DFT results

Crystal	System	Theory	Remark	Energy of the parent bulk crystal relative to the bulk monoclinic (P21/c) phase [meV per cation]
unsupported (111) nanosheet of 4 cation layers taken from the cubic P-43m polymorph of ZrO2	bare, held to its symmetry	one-shot HSE06 on r²SCAN+rVV10 orbitals and geometries	not checked against measurements	126.6